formula, space group, case, method, remark, result
Nb, Im-3m, point defect Cu_{Nb}, RPBE on r2SCAN geometries, not checked against measurements, Cu defect formation energy (reference: elemental bulk Cu) 0.37 eV
isolated Al atom dissolved in a-SiOₓ of composition x = 1.5, -, "charge q = +1, E_F − E_VBM = E_g/2, mean of the per-cell minimum-energy sites", r2SCAN+rVV10 on r2SCAN geometries, not checked against measurements; the glass is a bond-switching model, solution energy with respect to elemental bulk Al 1.56 eV; solution energy relative to a free Al atom -2.18 eV
Mo2C, Pbcn, "point defect Ru_{Mo}, rich limits from the elemental reference phases or the onset of spontaneous vacancy formation, neglecting secondary compound phases", RPBE on r2SCAN geometries, not checked against measurements, "solution energy of Ru under Mo-rich conditions, relative to bulk Ru 0.82 eV; solution energy of Ru under C-rich conditions, relative to bulk Ru 0.54 eV"
amorphous silicon oxycarbide with 9% C and no H (modelled as Si42C10O64), -, "one NH3 molecule, at one cell's lowest site, centred 2.31 Å from the nearest atom of the undisturbed glass, closest contact N to Si 2.00 Å", PBE0-D3(BJ) on r2SCAN+rVV10 geometries, "not checked against measurements; the glass is a bond-switching model; for the intact gas, which may also react with the glass", "solution energy (relative to the free gas, negative if bound) -1.06 eV"